Simulation summary

gaseous Si(O)Me2, name: dimethyloxosilicon by ωB97M-V without VV10//ωB97X-D3(BJ) (remark: not checked against measurements) => isotropic static electronic polarizability 7.95 Å^3
gaseous InMe(OH), name: hydroxo(methyl)indium by ωB97M-V without VV10//ωB97X-D3(BJ) (remark: not checked against measurements) => isotropic static electronic polarizability 9.74 Å^3
gaseous Ti(SiMe3)Cl3, name: trichloro(trimethylsilyl)titanium by ωB97M-V without VV10//ωB97X-D3(BJ) (remark: not checked against measurements) => isotropic static electronic polarizability 21.6 Å^3
gaseous SiH(OEt), name: ethoxohydridosilicon by ωB97M-V without VV10//ωB97X-D3(BJ) (remark: not checked against measurements) => isotropic static electronic polarizability 9.27 Å^3
gaseous ReOF, name: fluorooxorhenium by ωB97M-V without VV10//ωB97X-D3(BJ) (remark: not checked against measurements) => isotropic static electronic polarizability 6.99 Å^3
gaseous Y(NH2)2, name: diamidoyttrium by ωB97M-V without VV10//ωB97X-D3(BJ) (remark: not checked against measurements) => isotropic static electronic polarizability 19.6 Å^3
gaseous B(SiH3)3, name: tris(silyl)borane by ωB97M-V without VV10//ωB97X-D3(BJ) (remark: not checked against measurements) => isotropic static electronic polarizability 15.7 Å^3
gaseous Rh(EtCp)(CO)2, name: dicarbonyl(ethylcyclopentadienyl)rhodium by ωB97M-V without VV10//ωB97X-D3(BJ) (remark: not checked against measurements) => isotropic static electronic polarizability 20.8 Å^3
gaseous InCl2(NiPr2), name: dichloro(diisopropylamido)indium by ωB97M-V without VV10//ωB97X-D3(BJ) (remark: not checked against measurements) => isotropic static electronic polarizability 21.6 Å^3
gaseous ZrCp(NH2)3, name: triamido(cyclopentadienyl)zirconium by ωB97M-V without VV10//ωB97X-D3(BJ) (remark: not checked against measurements) => isotropic static electronic polarizability 18.1 Å^3
gaseous SnFI2, name: fluorodiiodotin by ωB97M-V without VV10//ωB97X-D3(BJ) (remark: not checked against measurements) => isotropic static electronic polarizability 17.4 Å^3
gaseous nPrSH, name: 1-propanethiol by ωB97M-V without VV10//ωB97X-D3(BJ) (remark: not checked against measurements) => isotropic static electronic polarizability 9.08 Å^3
gaseous AlH3(PMe3), name: trihydrido(trimethylphosphine)aluminium by ωB97M-V without VV10//ωB97X-D3(BJ) (remark: not checked against measurements) => isotropic static electronic polarizability 14.9 Å^3
gaseous ScS, name: scandium monosulfide by ωB97M-V without VV10//ωB97X-D3(BJ) (remark: not checked against measurements) => isotropic static electronic polarizability 19.5 Å^3
gaseous Cu(NH2), name: amidocopper by ωB97M-V without VV10//ωB97X-D3(BJ) (remark: not checked against measurements) => isotropic static electronic polarizability 5.93 Å^3
gaseous Si(nPr)(OMe)3, name: trimethoxy(propyl)silane by ωB97M-V without VV10//ωB97X-D3(BJ) (remark: not checked against measurements) => isotropic static electronic polarizability 16.4 Å^3